DFT results

1T-PdTe2, at 8 GPa by LAK -> density of states within about 0.2 eV of the Fermi energy 0.445 states/eV per atom, Fermi-surface average of v_F 7.453 10⁵ m/s
orthorhombic Ag5NiSn2 (Pmm2, No. 25), -2% uniaxial strain along [100] by LDA -> density of states within about 0.2 eV of the Fermi energy 0.314 states/eV per atom, uniaxial stress σ (positive in tension) -2.525 GPa